DFT results

Within r²SCAN, Ir2NiHf (space group P4/mmm) is found to have an electron occupation of the 5d subshell per hafnium atom of 3.1, a centroid of the occupied Hf 5d PDOS (EF = 0) of -3.44 eV, an electron occupation of the 3d subshell per nickel atom of 8.7, a centroid of the occupied Ni 3d PDOS (EF = 0) of -1.99 eV, an electron occupation of the 5d subshell per iridium atom of 8.0 and a centroid of the occupied Ir 5d PDOS (EF = 0) of -3.16 eV.

Sn3AlLa3 (space group C2/m) was studied in r²SCAN, where its electron occupation of the 5s subshell per tin atom equals 1.3, its centroid of the occupied Sn 5s PDOS (EF = 0) equals -7.40 eV, its electron occupation of the 5p subshell per tin atom equals 2.7 and its centroid of the occupied Sn 5p PDOS (EF = 0) equals -2.24 eV.

ZnPt4Y (space group F-43m) was studied in r²SCAN, where its electron occupation of the 4d subshell per yttrium atom equals 2.2, its centroid of the occupied Y 4d PDOS (EF = 0) equals -3.18 eV, its electron occupation of the 5d subshell per platinum atom equals 9.0, its centroid of the occupied Pt 5d PDOS (EF = 0) equals -3.47 eV, its electron occupation of the 3d subshell per zinc atom equals 10 and its centroid of the occupied Zn 3d PDOS (EF = 0) equals -7.42 eV.

Zr6AlSn (space group P-6m2) was studied in r²SCAN, where its electron occupation of the 4d subshell per zirconium atom equals 3.1, its centroid of the occupied Zr 4d PDOS (EF = 0) equals -1.58 eV, its electron occupation of the 3p subshell per aluminum atom equals 2.4, its centroid of the occupied Al 3p PDOS (EF = 0) equals -2.31 eV, its electron occupation of the 5s subshell per tin atom equals 1.3 and its centroid of the occupied Sn 5s PDOS (EF = 0) equals -8.31 eV.

cesium metagermanate (Cs2GeO3) (space group P21/c) was studied in r²SCAN, where its electron occupation of the 2p subshell per oxygen atom equals 5.1 and its centroid of the occupied O 2p PDOS (E_VBM = 0) equals -1.47 eV.

Fe2FrCl8 (space group C2/m) was studied in r²SCAN+U+rVV10, where its electron occupation of the 3d subshell per iron atom equals 5.8, its centroid of the occupied Fe 3d PDOS (EF = 0) equals -5.19 eV, its electron occupation of the 3p subshell per chlorine atom equals 5.5 and its centroid of the occupied Cl 3p PDOS (EF = 0) equals -1.45 eV.

Within r²SCAN, Sc5Zr5Ga6 (space group Amm2) is found to have an electron occupation of the 3d subshell per scandium atom of 1.8, a centroid of the occupied Sc 3d PDOS (EF = 0) of -1.33 eV, an electron occupation of the 4d subshell per zirconium atom of 2.9, a centroid of the occupied Zr 4d PDOS (EF = 0) of -1.26 eV, an electron occupation of the 4s subshell per gallium atom of 1.2 and a centroid of the occupied Ga 4s PDOS (EF = 0) of -6.18 eV.

Sr2Mg3H10 (space group C2/m) was studied in r²SCAN, where its electron occupation of the 1s subshell per hydrogen atom equals 1.7 and its centroid of the occupied H 1s PDOS (E_VBM = 0) equals -2.33 eV.

Within r²SCAN, Ga2Ca3Si2 (space group C2/m) is found to have an electron occupation of the 4s subshell per gallium atom of 1.1, a centroid of the occupied Ga 4s PDOS (EF = 0) of -7.06 eV, an electron occupation of the 4p subshell per gallium atom of 2.8, a centroid of the occupied Ga 4p PDOS (EF = 0) of -2.74 eV, an electron occupation of the 3p subshell per silicon atom of 3.6 and a centroid of the occupied Si 3p PDOS (EF = 0) of -2.31 eV.

Within r²SCAN+rVV10, U2Tl3RbSe6 (space group C2/m) is found to have an electron occupation of the 5f subshell per uranium atom of 2.9, a centroid of the occupied U 5f PDOS (E_VBM = 0) of -0.83 eV, an electron occupation of the 4p subshell per selenium atom of 4.5 and a centroid of the occupied Se 4p PDOS (E_VBM = 0) of -2.49 eV.

Within r²SCAN, Ru2CoY3 (space group P4/mmm) is found to have an electron occupation of the 4d subshell per yttrium atom of 2.1, a centroid of the occupied Y 4d PDOS (EF = 0) of -1.71 eV, an electron occupation of the 3d subshell per cobalt atom of 7.8, a centroid of the occupied Co 3d PDOS (EF = 0) of -1.45 eV, an electron occupation of the 4d subshell per ruthenium atom of 7.5 and a centroid of the occupied Ru 4d PDOS (EF = 0) of -1.42 eV.

Within r²SCAN, Au2V2Nb (space group I4/mmm) is found to have an electron occupation of the 4d subshell per niobium atom of 4.4, a centroid of the occupied Nb 4d PDOS (EF = 0) of -2.26 eV, an electron occupation of the 3d subshell per vanadium atom of 3.8, a centroid of the occupied V 3d PDOS (EF = 0) of -1.87 eV, an electron occupation of the 5d subshell per gold atom of 9.6 and a centroid of the occupied Au 5d PDOS (EF = 0) of -5.02 eV.

BiLi4Cs2Sb (space group Pmm2) was studied in r²SCAN+rVV10, where its electron occupation of the 5s subshell per antimony atom equals 1.7, its centroid of the occupied Sb 5s PDOS (E_VBM = 0) equals -8.13 eV, its electron occupation of the 5p subshell per antimony atom equals 4.9 and its centroid of the occupied Sb 5p PDOS (E_VBM = 0) equals -1.27 eV.

Within r²SCAN, Zn4Au2Ca3 (space group C2/m) is found to have an electron occupation of the 5d subshell per gold atom of 9.8, a centroid of the occupied Au 5d PDOS (EF = 0) of -4.79 eV, an electron occupation of the 3d subshell per zinc atom of 10 and a centroid of the occupied Zn 3d PDOS (EF = 0) of -7.45 eV.

Ca2BN2Br (space group R-3m) was studied in r²SCAN, where its electron occupation of the 2p subshell per boron atom equals 1.5, its centroid of the occupied B 2p PDOS (E_VBM = 0) equals -2.50 eV, its electron occupation of the 2p subshell per nitrogen atom equals 4.5, its centroid of the occupied N 2p PDOS (E_VBM = 0) equals -1.76 eV, its electron occupation of the 4p subshell per bromine atom equals 5.7 and its centroid of the occupied Br 4p PDOS (E_VBM = 0) equals -3.05 eV.

Within r²SCAN, Ga5CuHf (space group P4/mmm) is found to have an electron occupation of the 4p subshell per gallium atom of 2.1 and a centroid of the occupied Ga 4p PDOS (EF = 0) of -4.40 eV.

AlGa4Zn2 (space group R-3m) was studied in r²SCAN, where its electron occupation of the 3p subshell per aluminum atom equals 1.9 and its centroid of the occupied Al 3p PDOS (EF = 0) equals -4.91 eV.

In2CaAs2O7 (space group R32) was studied in r²SCAN, where its electron occupation of the 4p subshell per arsenic atom equals 1.7, its centroid of the occupied As 4p PDOS (E_VBM = 0) equals -3.75 eV, its electron occupation of the 2p subshell per oxygen atom equals 5.0 and its centroid of the occupied O 2p PDOS (E_VBM = 0) equals -2.79 eV.

Within r²SCAN, ordered Hf0.5Ti0.5P (space group P-6m2) is found to have an electron occupation of the 5d subshell per hafnium atom of 3.2, an electron occupation of the 3d subshell per titanium atom of 3.0, a centroid of the occupied Ti 3d PDOS (EF = 0) of -2.72 eV, an electron occupation of the 3p subshell per phosphorus atom of 3.8 and a centroid of the occupied P 3p PDOS (EF = 0) of -4.03 eV.

TiAlSr2S5 (space group Cmc21) was studied in r²SCAN, where its electron occupation of the 3p subshell per aluminum atom equals 1.6, its electron occupation of the 3d subshell per titanium atom equals 2.6, its centroid of the occupied Ti 3d PDOS (E_VBM = 0) equals -2.48 eV, its electron occupation of the 3p subshell per sulfur atom equals 5.0 and its centroid of the occupied S 3p PDOS (E_VBM = 0) equals -3.47 eV.

Within r²SCAN+rVV10, C22H18Cl4O4 (space group C2/m) is found to have an electron occupation of the 2p subshell per carbon atom of 2.7, a centroid of the occupied C 2p PDOS (E_VBM = 0) of -5.53 eV, an electron occupation of the 1s subshell per hydrogen atom of 0.6, a centroid of the occupied H 1s PDOS (E_VBM = 0) of -5.69 eV, an electron occupation of the 2p subshell per oxygen atom of 4.6 and a centroid of the occupied O 2p PDOS (E_VBM = 0) of -4.91 eV.

RbGaH2P2O6 (space group P63mc) was studied in r²SCAN, where its electron occupation of the 1s subshell per hydrogen atom equals 1.1, its centroid of the occupied H 1s PDOS (E_VBM = 0) equals -4.03 eV, its electron occupation of the 3p subshell per phosphorus atom equals 1.5, its centroid of the occupied P 3p PDOS (E_VBM = 0) equals -5.43 eV, its electron occupation of the 2p subshell per oxygen atom equals 5.0 and its centroid of the occupied O 2p PDOS (E_VBM = 0) equals -2.80 eV.

Within r²SCAN, PtPrSb (space group P63mc) is found to have an electron occupation of the 5p subshell per antimony atom of 3.6 and a centroid of the occupied Sb 5p PDOS (EF = 0) of -3.50 eV.

C13H9CdN5S5 (space group P-1) was studied in r²SCAN+rVV10, where its electron occupation of the 1s subshell per hydrogen atom equals 0.7, its centroid of the occupied H 1s PDOS (E_VBM = 0) equals -6.42 eV, its electron occupation of the 3p subshell per sulfur atom equals 4.2 and its centroid of the occupied S 3p PDOS (E_VBM = 0) equals -2.39 eV.